Simulation summary

BaCa2As2 (P-3m1); DFT (r2SCAN); formation energy from the elements -1.42 eV per atom
trigonal Pd₉CdIn₂ (P3̄m1); hybrid DFT (HSE06); formation energy from the elements -0.53 eV per atom
monoclinic Zn₃Al₃SbAs₂Se₃ (Cm); DFT-PBEsol; formation energy from the elements -0.49 eV per atom
orthorhombic AlTaO₄ (Cmmm); DFT-PBEsol; formation energy from the elements -2.95 eV per atom
cubic K₅Li₃O₄ (P4̄3m); MACE-MPA-0 (machine-learned potential); formation energy from the elements -1.11 eV per atom
hexagonal Ni₆InSn (P6̄m2); DFT-PBEsol; formation energy from the elements -0.16 eV per atom
rhombohedral Zr₂InN (R3̄m); OFR2; formation energy from the elements -1.21 eV per atom
Pt5Ag (P4/mmm); DFT (r2SCAN); formation energy from the elements 0.00 eV per atom
trigonal Hg₂Zn₄Se₃Te₃ (P3m1); r2SCAN+rVV10; formation energy from the elements -0.47 eV per atom
tetragonal LaV₂Si₂C (P4/mmm); BEEF-vdW; formation energy from the elements -0.61 eV per atom
HfPd2In (Fm-3m); r2SCAN-L; formation energy from the elements -0.66 eV per atom
monoclinic In₂BiSbSe₄ (P2/m); DFT (r2SCAN); formation energy from the elements -0.37 eV per atom
Ta2NbW3C4 (Pm); RPA@r2SCAN (remark: doubtful: it includes the strain energy of another functional's geometry); formation energy from the elements -0.38 eV per atom
orthorhombic In₄SnPb₃ (C222); DFT-PBEsol; formation energy from the elements 0.00 eV per atom
ScZrPd6 (P4/mmm); r2SCAN+SOC; formation energy from the elements -0.89 eV per atom
monoclinic Sc₄S₃O₅ (Cm); DFT-PBEsol; formation energy from the elements -2.45 eV per atom
orthorhombic Ti₃WRu₄ (Pmmm); hybrid DFT (HSE06); formation energy from the elements -0.67 eV per atom
monoclinic NaLiAu₂F₈ (C2/m); DFT (r2SCAN); formation energy from the elements -1.89 eV per atom
CdMg3STe3 (R3m); MS0; formation energy from the elements -0.95 eV per atom
monoclinic Mg₃CdRh₄Ge₂ (Cm); DFT-PBEsol; formation energy from the elements -0.45 eV per atom
tetragonal In₃Au₄Zn (P4/mmm); hybrid DFT (HSE06) (remark: doubtful: it includes the strain energy of another functional's geometry); formation energy from the elements -0.12 eV per atom
cubic NiGe (P2₁3); DFT-PBEsol; formation energy from the elements -0.23 eV per atom
monoclinic Li₂LaYTe₄ (P2/m); DFT (LDA); formation energy from the elements -1.33 eV per atom
tetragonal HfNb₂O₄ (I4₁/amd); DFT (r2SCAN); formation energy from the elements -2.43 eV per atom